Computed values

perovskite-structured PbTiO₃, (111) film at -2% biaxial strain, space group Cm, pseudocubic axes a ≤ b ≤ c by DFT-LDA (remark: not checked against measurements; functionals give different space groups; one mode may be slightly unstable) → mean polar off-centring of titanium along the a axis 0.111 Å, average polar shift of Ti in the b direction 0.111 Å, average c-axis polar displacement of titanium atoms 0.133 Å